First-principles data

At the DFT-r2SCAN level, B19 MoIr (space group Pmma) shows an enthalpy of formation of -0.34 eV atom⁻¹.
According to DFT-r2SCAN, rhombohedral NaAsF6 (space group R-3) has an enthalpy of formation of -2.58 eV atom⁻¹.
At the DFT-HSE06 level, PtMo2O8 (space group P213) shows an enthalpy of formation of -1.45 eV atom⁻¹.
At the DFT-r2SCAN level, CsNi₂B₂ (space group Cmcm) shows an enthalpy of formation of -0.18 eV atom⁻¹.
According to HSEsol, Al₅Si₁₈C₂₀PN₄ (space group Pm) has an enthalpy of formation of -0.49 eV atom⁻¹.
According to r2SCAN+rVV10, RhTe (space group P2₁/c) has an enthalpy of formation of -0.41 eV atom⁻¹.
According to DFT-r2SCAN, LiZr₂N₃ (space group R3m) has an enthalpy of formation of -1.65 eV atom⁻¹.
According to DFT-r2SCAN, Ti3PtCuAl10 (space group P4/mmm) has an enthalpy of formation of -0.50 eV atom⁻¹.